Calculated properties

CH2C(O)CHC(O)O adsorbed on the Rh (100) facet | r²SCAN+rVV10//rev-vdW-DF2 (remark: the same calculation in rev-vdW-DF2 missed its lab check) | formation energy referenced to gas-phase CH4, H2O and H2 4.03 eV
amorphous In-Ga-Zn oxide (In:Ga:Zn = 2:3:1), In atom (neighbours O at 2.01, 2.07, 2.07, 2.24 and 2.44 Å; nearest metal Ga at 3.05 Å; 2.74 Å from the defect) at interstitial H (charge +1; as a hydroxyl; nearest metals Zn at 2.5 Å, Ga at 2.6 Å, In at 2.6 Å, In at 2.7 Å and In at 2.7 Å) | r2SCAN (remark: such values missed their lab check, which had only other elements; a learned potential made the glass) | ¹¹⁵In nuclear quadrupole coupling constant (C_Q) 321 MHz | EFG asymmetry parameter η 0.50